First-principles data

At the r²SCAN-D4//ωB97X-D3(BJ) level, the Fe(CO)₄ + Cl⁺ + 2e⁻ channel in the electron ionization of gas-phase FeCl(CO)₄ (remark: not checked against measurements; a ground state's spin is unsure) shows a 0 K thermochemical limit for the reaction of 16.10 eV. At the r²SCAN-D4//ωB97X-D3(BJ) level, the gas-phase dissociative electron attachment e⁻ + Mo(O)Me → MoO + CH3⁻ (remark: not checked against measurements) shows a 0 K thermochemical limit for the reaction of 2.83 eV. At the CCSD(T)//ωB97X-D3(BJ) level, the electron-attachment-induced cleavage of vapor-phase CH₂FCHF into neutral CH₂FCH and the atomic fluorine anion (parent molecule: 1,2-difluoroethyl radical) (remark: not checked against measurements; a ground state's spin is unsure) shows a 0 K thermochemical limit for the reaction of 1.82 eV. According to r²SCAN-D4//ωB97X-D3(BJ), the reaction InF₃(CO)(g) + e⁻ → InF₂(CO)⁻(g, weakly bound fragment complex) + F(g) (remark: not checked against measurements) has a 0 K thermochemical limit for the reaction of 1.55 eV. At the ωB97M-V//ωB97X-D3(BJ) level, the gas-phase ion-pair formation e⁻ + SiCl3(acac) → SiCl3⁺ + acac⁻ + e⁻ (acac: acetylacetonato) (remark: not checked against measurements) shows a 0 K thermochemical limit for the reaction of 9.26 eV. At the CCSD(T)//ωB97X-D3(BJ) level, the gas-phase ion-pair formation e⁻ + tBuCl → CH3CCl(CH2)CH3⁺ (rearranged) + H⁻ + e⁻ (parent molecule: tert-butyl chloride) (remark: not checked against measurements) shows a 0 K thermochemical limit for the reaction of 10.68 eV. According to PBE0-D3(BJ)//ωB97X-D3(BJ), the gas-phase dissociative ionization e⁻ + Ge(OH)3 → Ge(OH)2 + OH⁺ + 2 e⁻ (remark: not checked against measurements) has a 0 K thermochemical limit for the reaction of 15.04 eV. At the CCSD(T)//ωB97X-D3(BJ) level, the gas-phase ion-pair formation e⁻ + CF3SO3H → CF2SO2OH⁺ + F⁻ + e⁻ (parent molecule: trifluoromethanesulfonic acid) (remark: not checked against measurements) shows a 0 K thermochemical limit for the reaction of 10.89 eV. At the CCSD(T)//ωB97X-D3(BJ) level, ion-pair production in the gas phase (e + GeH₂F → GeHF⁺ + H⁻ + e) (remark: not checked against measurements) shows a 0 K thermochemical limit for the reaction of 10.93 eV. At the B2GP-PLYP-D3(BJ)//ωB97X-D3(BJ) level, dissociative electron attachment to gas-phase SnH₂(CO) producing SnH₂⁻ and CO (remark: not checked against measurements) shows a 0 K thermochemical limit for the reaction of -0.67 eV. At the ωB97M-V//ωB97X-D3(BJ) level, ion-pair production in the gas phase (e + BFBr → BF⁺ + Br⁻ + e) (remark: not checked against measurements) shows a 0 K thermochemical limit for the reaction of 9.76 eV. At the PBE0-D3(BJ)//ωB97X-D3(BJ) level, the gas-phase dissociative electron attachment e⁻ + InMe3 → InMe2 + CH3⁻ (remark: not checked against measurements) shows a 0 K thermochemical limit for the reaction of 2.67 eV. At the r²SCAN-D4//ωB97X-D3(BJ) level, the electron-attachment-induced cleavage of vapor-phase TaCl₂I into neutral TaClI and the atomic chlorine anion (remark: not checked against measurements; a ground state's spin is unsure) shows a 0 K thermochemical limit for the reaction of 1.31 eV. According to B2GP-PLYP-D3(BJ)//ωB97X-D3(BJ), the gas-phase dissociative electron attachment e⁻ + GeMe3(NEtMe) → GeMe3 + NEtMe⁻ (remark: not checked against measurements) has a 0 K thermochemical limit for the reaction of 2.68 eV. At the PBE0-D3(BJ)//ωB97X-D3(BJ) level, electron-induced heterolytic cleavage of gas-phase TaH into the Ta cation and the H anion (remark: not checked against measurements; includes a large, rough spin-orbit shift; a ground state's spin is unsure; an atom's spin-orbit lowering may be too small) shows a 0 K thermochemical limit for the reaction of 9.13 eV. According to CCSD(T)//ωB97X-D3(BJ), loss of a neutral P atom on electron ionization of gaseous P(SH) to leave SH⁺ and 2 free electrons (remark: not checked against measurements; a ground state's spin is unsure) has a 0 K thermochemical limit for the reaction of 12.93 eV. According to ωB97M-V//ωB97X-D3(BJ), the gas-phase dissociative electron attachment e⁻ + AlCl(NEtMe) → AlCl + NEtMe⁻ (remark: not checked against measurements) has a 0 K thermochemical limit for the reaction of 1.09 eV. At the ωB97M-V//ωB97X-D3(BJ) level, the gas-phase dissociative ionization e⁻ + SiH3(SMe) → SiH3 + SMe⁺ + 2 e⁻ (remark: not checked against measurements) shows a 0 K thermochemical limit for the reaction of 12.80 eV. According to B2GP-PLYP-D3(BJ)//ωB97X-D3(BJ), the gas-phase dissociative ionization e⁻ + tBuNH2 → CH3C(CH2)(CH3)NH2⁺ (rearranged) + H + 2 e⁻ (parent molecule: tert-butylamine) (remark: this method's mean absolute error is over its lab check's limit) has a 0 K thermochemical limit for the reaction of 9.07 eV. According to PBE0-D3(BJ)//ωB97X-D3(BJ), the gas-phase dissociative ionization e⁻ + TaF5(thf) → TaF5⁺ + THF + 2 e⁻ (thf: tetrahydrofuran) (remark: not checked against measurements) has a 0 K thermochemical limit for the reaction of 14.47 eV. At the CCSD(T)//ωB97X-D3(BJ) level, the gas-phase dissociative electron attachment e⁻ + InH(OMe)2 → In(OMe)2⁻ + H (remark: not checked against measurements) shows a 0 K thermochemical limit for the reaction of 0.29 eV. According to B2GP-PLYP-D3(BJ)//ωB97X-D3(BJ), the gas-phase dissociative electron attachment e⁻ + Ni(OH)(Me-amd) → Ni(OH) + Me-amd⁻ (Me-amd: N,N'-dimethylacetamidinato) (remark: not checked against measurements; spin-contaminated; an electronic state is unsure) has a 0 K thermochemical limit for the reaction of 2.42 eV. According to CCSD(T)//ωB97X-D3(BJ), the reaction GaH(PH₃)(g) + e⁻ → GaH⁺(g) + PH₃(g) + 2e⁻ (remark: not checked against measurements) has a 0 K thermochemical limit for the reaction of 8.67 eV. According to r²SCAN-D4//ωB97X-D3(BJ), the gas-phase ion-pair formation e⁻ + EtOH → CH2CH2OH⁺ (rearranged) + H⁻ + e⁻ (parent molecule: ethanol) (remark: not checked against measurements) has a 0 K thermochemical limit for the reaction of 9.88 eV. At the B2GP-PLYP-D3(BJ)//ωB97X-D3(BJ) level, the gas-phase dissociative ionization e⁻ + NMe → N + CH3⁺ + 2 e⁻ (remark: not checked against measurements) shows a 0 K thermochemical limit for the reaction of 12.84 eV. According to ωB97M-V//ωB97X-D3(BJ), the gas-phase dissociative electron attachment e⁻ + GeEtCl3 → GeEtCl2 + Cl⁻ (remark: not checked against measurements) has a 0 K thermochemical limit for the reaction of 0.42 eV. At the ωB97M-V//ωB97X-D3(BJ) level, the gas-phase dissociative electron attachment e⁻ + LiMe → Li + CH3⁻ (remark: not checked against measurements) shows a 0 K thermochemical limit for the reaction of 2.07 eV. According to ωB97M-V//ωB97X-D3(BJ), the gas-phase dissociative ionization e⁻ + Ir(Me-amd)(CO)2 → Ir(Me-amd)(CO) + CO⁺ + 2 e⁻ (Me-amd: N,N'-dimethylacetamidinato) (remark: not checked against measurements) has a 0 K thermochemical limit for the reaction of 16.92 eV. At the PBE0-D3(BJ)//ωB97X-D3(BJ) level, the SnH + Br⁺ + 2e⁻ channel in the electron ionization of gas-phase SnHBr (remark: not checked against measurements) shows a 0 K thermochemical limit for the reaction of 15.09 eV. At the r²SCAN-D4//ωB97X-D3(BJ) level, the gas-phase dissociative electron attachment e⁻ + TiF4(SMe2) → TiF3(SMe2)⁻ (as loosely held pieces) + F (remark: not checked against measurements) shows a 0 K thermochemical limit for the reaction of 5.42 eV. According to r²SCAN-D4//ωB97X-D3(BJ), the gas-phase dissociative electron attachment e⁻ + HfF4(PMe3) → HfF3(PMe3)⁻ + F (remark: not checked against measurements) has a 0 K thermochemical limit for the reaction of 6.66 eV. According to ωB97M-V//ωB97X-D3(BJ), the gas-phase dissociative electron attachment e⁻ + Nb(NtBu)(OH)2 → Nb(NtBu)(OH) + OH⁻ (remark: not checked against measurements; a ground state's spin is unsure) has a 0 K thermochemical limit for the reaction of 3.67 eV.